Calculated properties

With r2SCAN, we obtain for a V_O carrying 2 extra H atoms near the Al2O3 interface with cation-terminated In0.5Ga0.5As(001) (0.1 Å into the In0.5Ga0.5As from interface 1, the upper cation-terminated (001) face of In0.5Ga0.5As against Al2O3) (remark: one site in one model; one charge is only metastable; the same calculation in HSE06 missed its lab check) a transition level above valence band of In0.5Ga0.5As (+2/+1) of 0.54 eV and a transition level above valence band of In0.5Ga0.5As (+1/0) of -0.18 eV.